Simulation summary

Q: What does RPBE ΔSCF on r²SCAN+rVV10 geometries give for a Ti atom (in Cl2Ti; bonded to 2 Cl, and to 4 Rh of the surface) of the adsorbed product of the step TiCl3* → TiCl2* + Cl* (earlier: TiCl4 dissociates at its bond to Cl) on bare Rh(111) surface (coverage = 1.01/nm2) (remark: not checked against measurements; the product may have lower forms; less sure for a transition metal in a compound)?
A: The work-function-corrected Ti 2p3/2 binding energy shift vs. Ti with 4 bonded Cl neighbours in TiCl₄ vapour (Φ of the adsorbate-free surface added) is -5.13 eV.

Q: What does r²SCAN ΔSCF on r²SCAN+rVV10 geometries give for a surface Ti atom (bonded to 5 N, and to Ga of the adsorbate; 0.1 Å below the adsorbate-free surface's top heavy atom) beside intact adsorbed GaCl3 on bare TiN(100) (coverage 0.86 per nm²) (remark: its lab check passed, but had no case like this; partly dissociated, with a bond stretched by over 18%; at best metastable, as a reacted form is lower)?
A: The Ti 2p3/2 chemical shift referenced to the substrate's own Ti 2p3/2 line is 0.14 eV, the initial-state part of BE(Ti 2p3/2) − BE(substrate Ti 2p3/2) is 0.21 eV and the core-hole screening contribution to the Ti 2p3/2 BE shift relative to the substrate signal is -0.07 eV.

Q: What does r²SCAN ΔSCF on r²SCAN+rVV10 geometries give for a Ti atom (in C6H18N3Ti; bonded to 3 N, and to 2 O of the surface) of the adsorbed product of the step O-H* + Ti(NMe2)4 → O-Ti(NMe2)3* + HNMe2 on hexagonal La₂O₃(0001) hydroxylated to 10.0 OH groups/nm² (coverage = 0.83/nm2) (remark: not checked against measurements; one of several forms of this termination; the surface is metastable, as it has a lower form; the product may have lower forms; a little less sure, as it converged slowly; less sure for a transition metal in a compound)?
A: The core-level Ti 2p3/2 binding-energy shift (relative to Ti bonded to 4 N in gaseous Ti(NMe2)4) is -0.88 eV and the final-state (screening) part of the Ti 2p3/2 shift (relative to Ti bonded to 4 N in gaseous Ti(NMe2)4) is -0.76 eV.

Q: What does RPBE ΔSCF on r²SCAN+rVV10 geometries give for a surface Ti atom (bonded to 8 Si, and to C and Co of the adsorbate; 0.1 Å below the adsorbate-free surface's top heavy atom) beside reacted Co(CO)3(NO) (split into C3CoO3 (on Si and Ti), N (on Si and Ti) and O (on Si and Ti)) on bare C54-TiSi2(001) (coverage 0.64 per nm²) (remark: its lab check passed, but had no case like this; the thin slab distorts; the surface is metastable, as it has a lower form; other products may be lower)?
A: The Ti 2p3/2 chemical shift referenced to the substrate's own Ti 2p3/2 line is 0.49 eV.

Task: estimate the HSE06 ΔSCF on r²SCAN+rVV10 geometries result for a surface Ti atom (bonded to 5 O, and to Br of the adsorbate; 2.4 Å below the adsorbate-free surface's top heavy atom) beside reacted HBr (split into Br (on Ti) and H (on O)) on chlorinated rutile TiO2(110), with 2.6 terminal Cl and 2.6 bridging Cl per nm² (coverage = 0.87/nm2) (remark: its lab check passed, but had no case like this; the substrate's Ti line converged slowly; other products may be lower; less sure, as electrons probably drifted into a level that the hole pulls down; less sure for a transition metal in a compound).
Answer: Ti 2p3/2 chemical shift referenced to the substrate's own Ti 2p3/2 line -0.25 eV